Relaxed structures from a DFT study of these cases:
- HfCl4 adsorbed on a full inhibitor layer of (dimethylamino)dimethyl(octyl)silane (bound by SiMe2(nOct)(NMe2) → SiC12H28N* + ½ H2; 1.9 per nm²) on bare Ru(0001)
- the reaction HfCl4 → HfCl4* (between the inhibitors) at a full inhibitor layer of (dimethylamino)dimethyl(octyl)silane (bound by SiMe2(nOct)(NMe2) → SiC12H28N* + ½ H2; 1.9 per nm²) on bare Ru(0001)
- the reaction [C12H28NSi]* + HfCl4 → Cl* + [C12H28NSi]HfCl3* at a full inhibitor layer of (dimethylamino)dimethyl(octyl)silane (bound by SiMe2(nOct)(NMe2) → SiC12H28N* + ½ H2; 1.9 per nm²) on bare Ru(0001)
- HfCl4 adsorbed on a full inhibitor layer of (dimethylamino)dimethyl(octyl)silane (bound by SiMe2(nOct)(NMe2) → SiC12H28N* + ½ H2; 1.9 per nm²), less one molecule per cell, on bare Ru(0001)
- the reaction HfCl4 → HfCl3* + Cl* at a full inhibitor layer of (dimethylamino)dimethyl(octyl)silane (bound by SiMe2(nOct)(NMe2) → SiC12H28N* + ½ H2; 1.9 per nm²), less one molecule per cell, on bare Ru(0001)
- the reaction HfCl4 → HfCl4* (between the inhibitors) at a full inhibitor layer of (dimethylamino)dimethyl(octyl)silane (bound by SiMe2(nOct)(NMe2) → SiC12H28N* + ½ H2; 1.9 per nm²), less one molecule per cell, on bare Ru(0001)
- the reaction [C12H28NSi]* + HfCl4 → Cl* + [C12H28NSi]HfCl3* at a full inhibitor layer of (dimethylamino)dimethyl(octyl)silane (bound by SiMe2(nOct)(NMe2) → SiC12H28N* + ½ H2; 1.9 per nm²), less one molecule per cell, on bare Ru(0001)

They can include metastable forms and reference structures, such as a clean host or a free molecule. Learned potentials proposed many of the starting structures, and made any amorphous part.

A slab (C24H56N2Ru100Si2), relaxed in r2SCAN+rVV10 with the first 50 atoms held:
184
Lattice="13.485 0 0 -6.7425 11.6784 0 0 0 27.5" pbc="T T F"
Ru 0 1.557 6
Ru 2.697 1.557 6
Ru 5.394 1.557 6
Ru 8.091 1.557 6
Ru 10.788 1.557 6
Ru -1.349 3.893 6
Ru 1.348 3.893 6
Ru 4.045 3.893 6
Ru 6.742 3.893 6
Ru 9.439 3.893 6
Ru -2.697 6.229 6
Ru 0 6.229 6
Ru 2.697 6.229 6
Ru 5.394 6.229 6
Ru 8.091 6.229 6
Ru -4.046 8.564 6
Ru -1.349 8.564 6
Ru 1.348 8.564 6
Ru 4.045 8.564 6
Ru 6.742 8.564 6
Ru -5.394 10.9 6
Ru -2.697 10.9 6
Ru 0 10.9 6
Ru 2.697 10.9 6
Ru 5.394 10.9 6
Ru 1.348 0.779 8.126
Ru 4.045 0.779 8.126
Ru 6.742 0.779 8.126
Ru 9.439 0.779 8.126
Ru 12.136 0.779 8.126
Ru 0 3.114 8.126
Ru 2.697 3.114 8.126
Ru 5.394 3.114 8.126
Ru 8.091 3.114 8.126
Ru 10.788 3.114 8.126
Ru -1.349 5.45 8.126
Ru 1.348 5.45 8.126
Ru 4.045 5.45 8.126
Ru 6.742 5.45 8.126
Ru 9.439 5.45 8.126
Ru -2.697 7.786 8.126
Ru 0 7.786 8.126
Ru 2.697 7.786 8.126
Ru 5.394 7.786 8.126
Ru 8.091 7.786 8.126
Ru -4.046 10.121 8.126
Ru -1.349 10.121 8.126
Ru 1.348 10.121 8.126
Ru 4.045 10.121 8.126
Ru 6.742 10.121 8.126
Ru 5.395 1.567 10.237
Ru 8.101 1.567 10.245
Ru 10.789 1.553 10.244
Ru 1.35 3.899 10.247
Ru -0.002 6.226 10.244
Ru 2.695 6.217 10.235
Ru 8.093 6.231 10.249
Ru -1.361 8.568 10.202
Ru 1.335 8.565 10.24
Ru 4.06 8.567 10.242
Ru 6.749 8.558 10.25
Ru 2.698 10.902 10.249
Ru -0.004 1.558 10.255
Ru 2.694 1.567 10.26
Ru -1.333 3.901 10.257
Ru 4.038 3.899 10.263
Ru 6.748 3.887 10.252
Ru 9.435 3.897 10.261
Ru -2.697 6.227 10.261
Ru 5.393 6.231 10.256
Ru -4.049 8.559 10.263
Ru -5.392 10.901 10.261
Ru -2.696 10.894 10.251
Ru -0.006 10.887 10.254
Ru 5.393 10.899 10.255
Ru 12.107 0.747 12.282
Ru 1.347 0.752 12.288
Ru 4.065 0.779 12.315
Ru 6.752 0.777 12.308
Ru 9.449 0.773 12.3
Ru 2.737 3.13 12.312
Ru 8.105 3.129 12.307
Ru 10.768 3.123 12.288
Ru 5.397 3.158 12.296
Ru -1.389 5.444 12.303
Ru 4.094 5.43 12.307
Ru 6.746 5.441 12.306
Ru 9.446 5.449 12.31
Ru -2.667 7.772 12.307
Ru 0.044 7.781 12.336
Ru 2.694 7.792 12.314
Ru 5.415 7.795 12.299
Ru 8.085 7.765 12.298
Ru -4.076 10.098 12.317
Ru 1.383 10.148 12.298
Ru 4.048 10.129 12.298
Ru 6.734 10.108 12.297
Ru -0.003 3.054 12.39
Ru -1.334 10.176 12.352
Ru 1.311 5.483 12.532
C 1.315 7.099 13.82
C -1.329 11.581 13.993
H 2.389 7.553 14.098
H 4.506 0.601 14.189
H 6.307 0.608 14.194
H -2.493 7.877 14.391
H -4.112 9.773 14.382
H 1.74 1.46 14.547
N 0.069 2.775 14.569
Si 1.034 4.348 14.623
H 3.702 5.65 14.681
H 0.149 0.678 14.784
H 11.637 1.934 14.818
H 3.288 3.167 14.772
H 0.864 7.201 14.806
H -1.801 3.699 14.923
C 0.753 1.561 15.025
H 6.669 9.635 14.964
H 6.169 7.063 15.125
H 0.867 9.678 15.098
H 8.995 0.159 15.208
C -1.262 2.787 15.184
H 4.181 9.679 15.198
H 4.81 11.309 15.294
H 9.484 2.857 15.442
C 2.709 3.872 15.397
H 5.593 4.487 15.475
C -2.327 8.096 15.489
C -3.886 9.871 15.491
C 3.554 5.116 15.641
H 4.599 7.593 15.694
H -1.307 7.787 15.708
Si -1.301 10.697 15.675
H 7.603 0.985 15.85
H -0.831 5.624 15.765
N -2.545 9.475 15.79
C 4.813 10.34 15.801
H -4.095 10.902 15.776
C 5.6 7.309 16.035
H -3.035 7.45 16.022
H -4.612 9.205 15.965
C 6.219 9.792 15.96
C 0.381 9.95 16.047
H 0.91 1.581 16.114
C 0.147 5.231 16.051
C 8.495 0.425 16.151
H 7.189 3.016 16.213
H -1.187 2.712 16.277
H 2.528 3.353 16.349
C 4.917 4.848 16.262
H 2.997 5.823 16.271
H 0.741 6.058 16.444
C 9.312 2.801 16.526
H 8.031 4.513 16.492
H 6.844 10.537 16.467
H 0.214 9.006 16.58
C 6.257 8.484 16.745
H 3.975 0.72 16.76
C 7.973 3.471 16.826
H 4.338 10.465 16.777
C 4.972 0.313 16.95
H 10.428 0.996 16.916
H 5.665 1.158 16.945
H -0.002 4.527 16.875
C 5.508 6.084 16.934
C 1.319 10.839 16.878
C 9.394 1.344 16.976
H 10.114 3.378 16.997
H 4.83 4.039 16.995
H 7.294 8.214 16.981
H 2.203 10.26 17.163
H 6.506 5.856 17.321
H 5.764 8.642 17.714
H 4.895 6.338 17.81
H 0.827 11.121 17.817
H 9.117 1.271 18.034
H -1.773 11.56 17.954
C 7.557 3.43 18.296
H 6.597 3.941 18.406
H 7.376 2.394 18.603
H 8.801 5.093 18.917
H 9.513 3.514 19.25
C 8.574 4.07 19.233
H 8.199 4.114 20.256
